Simulation summary

r2SCAN meta-GGA run on alpha-titanium [#194], at 3 GPa finished: out-of-plane (c-axis) ρλ product = 10.26 10⁻¹⁶ Ω m²
r2SCAN meta-GGA run on rutile-type iridium oxide, at 6 GPa finished: out-of-plane (c-axis) ρλ product = 15.81 10⁻¹⁶ Ω m²
r2SCAN meta-GGA run on intermetallic AuAg2In [#187] finished: out-of-plane (c-axis) ρλ product = 12.41 10⁻¹⁶ Ω m², Poisson's ratio (Hill) = 0.390, polycrystalline longitudinal sound velocity = 3.192 km s⁻¹, isotropic aggregate VS = 1.355 km s⁻¹, θD from elastic constants = 171.3 K
GGA-PBEsol run on TiZr2N3 (titanium zirconium nitride) [#139], on the lattice of HfZr2N3 finished: out-of-plane (c-axis) ρλ product = 13.36 10⁻¹⁶ Ω m²
GGA-PBEsol run on NaAlSi (sodium aluminum silicide) [#129] finished: out-of-plane (c-axis) ρλ product = 587.7 10⁻¹⁶ Ω m²
r2SCAN meta-GGA run on intermetallic TiIn2 [#139] finished: out-of-plane (c-axis) ρλ product = 25.65 10⁻¹⁶ Ω m²
RPBE run on CsCl-type PdMg [#221], +2% biaxial strain in the (001) plane finished: out-of-plane (c-axis) ρλ product = 15.57 10⁻¹⁶ Ω m², mean in-plane normal stress in the tension-positive convention = 0.248 GPa
GGA-PBEsol run on TaW [P4/mmm], 3 + 3 superlattice finished: out-of-plane (c-axis) ρλ product = 9.319 10⁻¹⁶ Ω m²
r2SCAN meta-GGA run on L12 Pd3Ti, +1.6% uniaxial strain along [001], other dimensions held finished: out-of-plane (c-axis) ρλ product = 31.88 10⁻¹⁶ Ω m², E(ε) − E(0) = 3.181 meV per atom, uniaxial stress σ (positive in tension) = 4.326 GPa
r2SCAN meta-GGA run on B2 cobalt aluminide [#221], +1% uniaxial strain along [001] finished: out-of-plane (c-axis) ρλ product = 17.95 10⁻¹⁶ Ω m², E(ε) − E(0) = 0.999 meV per atom, uniaxial stress σ (positive in tension) = 2.546 GPa
GGA-PBEsol run on AlB2-type zirconium diboride finished: out-of-plane (c-axis) ρλ product = 24.87 10⁻¹⁶ Ω m²
PW91 run on α-zirconium finished: out-of-plane (c-axis) ρλ product = 10.27 10⁻¹⁶ Ω m²
GGA-PBEsol run on cubic rhenium trioxide, -1.2% biaxial strain in the (001) plane finished: out-of-plane (c-axis) ρλ product = 12.98 10⁻¹⁶ Ω m², E(ε) − E(0) = 8.721 meV per atom, mean in-plane normal stress in the tension-positive convention = -9.201 GPa
GGA-PBEsol run on B2 RuZr, -3% biaxial strain in the (001) plane finished: out-of-plane (c-axis) ρλ product = 11.70 10⁻¹⁶ Ω m², E(ε) − E(0) = 36.57 meV per atom, mean in-plane normal stress in the tension-positive convention = -12.12 GPa
r2SCAN+SOC run on yttrium dicarbide [#191], on the lattice of YB2 finished: out-of-plane (c-axis) ρλ product = 12.63 10⁻¹⁶ Ω m²
GGA-PBEsol run on ZrNb2C3 (zirconium niobium carbide) [#164] finished: out-of-plane (c-axis) ρλ product = 11.48 10⁻¹⁶ Ω m²
r2SCAN meta-GGA run on intermetallic Pt2In3 [#164] finished: out-of-plane (c-axis) ρλ product = 28.09 10⁻¹⁶ Ω m²
GGA-PBEsol run on VTa2CN2 [#156], on the lattice of Ta2NbCN2 (remark: doubtful) finished: out-of-plane (c-axis) ρλ product = 133.2 10⁻¹⁶ Ω m²
PBEsol+D3(BJ) run on hcp zinc finished: out-of-plane (c-axis) ρλ product = 6.474 10⁻¹⁶ Ω m²
r2SCAN meta-GGA run on intermetallic TaWAl4 [#123] finished: out-of-plane (c-axis) ρλ product = 18.99 10⁻¹⁶ Ω m²
r2SCAN meta-GGA run on In2NSb [#160] finished: out-of-plane (c-axis) ρλ product = 49.51 10⁻¹⁶ Ω m²
GGA-PBEsol run on intermetallic Pt2Ga3 [#164] finished: out-of-plane (c-axis) ρλ product = 24.85 10⁻¹⁶ Ω m²
r2SCAN meta-GGA run on intermetallic Pt2Al3 [#164] finished: out-of-plane (c-axis) ρλ product = 28.12 10⁻¹⁶ Ω m²
GGA-PBEsol run on rutile-type ruthenium dioxide, -0.5% uniaxial strain along [001] finished: out-of-plane (c-axis) ρλ product = 10.98 10⁻¹⁶ Ω m², E(ε) − E(0) = 0.338 meV per atom, uniaxial stress σ (positive in tension) = -2.029 GPa